Simulation summary

Within r2SCAN, P on Ta's site in amorphous Ru50Ta50 (mean over sites) (remark: a learned potential made the glass) is found to have a P Bader charge of -0.73 e, a Bader atomic volume of P of 16.1 Å³, a m_P of 0 μ_B and a nearest-neighbor distance of P of 2.36 Å.

Within r2SCAN, a defect pair of an Al-on-Ge substitution and a P-on-Ge substitution (Al_Ge–P_Ge) in alpha-quartz GeO2 (space group P3_121) (charge 0, atom: P with 4 O at 1.50 to 1.56 Å, part of the defect) is found to have a ground-state partial charge on phosphorus from Bader analysis of 3.82 e.

an P atom inserted into amorphous Ni50Zr50 (seeded in the largest open-volume sites and relaxed, site-averaged) was studied in r2SCAN (remark: a learned potential made the glass), where its Bader charge of P at the transition state of the easiest hop equals -1.30 e, its Bader volume of P at the saddle point of the lowest-barrier hop equals 18.7 Å³, its atomic magnetic moment of P at the saddle of the minimum-barrier hop equals 0 μ_B and its distance from P to its nearest atom at the easiest hop's saddle equals 2.18 Å.

Within r²SCAN on r²SCAN+rVV10 geometries, a P atom (in Cl2P; bonded to 2 Cl, and to Si of the surface) of reacted PCl3 (split into Cl2P (on Si) and Cl (on Si)) on Si(100)-(2×1):H,OH with one of each on every dimer and all OH along the same edge of the row (coverage 0.85 × 10¹⁴ cm⁻²) (remark: the surface is metastable, as it has a lower form; other products may be lower) is found to have an initial-state Bader charge of P (no core hole) of 0.57 e.

Within r2SCAN, a defect pair of a P-on-In antisite and a Sn-on-In substitution (P_In–Sn_In) in zinc-blende InP (space group F-43m) (net charge +1 e) is found to have a Bader charge of one P atom 1.8 Å from the defect center of -0.73 e, a Bader charge of one P atom 2.2 Å from the defect center of 0.00 e, a mean QTAIM charge q(P) of 2 atoms 2.5 Å from the centre of the defect of -0.57 e, a Bader charge of one P atom 3.3 Å from the defect center of -0.58 e, a mean QTAIM charge q(In) of 2 atoms 3.5 Å from the centre of the defect of 0.83 e and a Bader charge of one In atom 3.9 Å from the defect center of 0.81 e.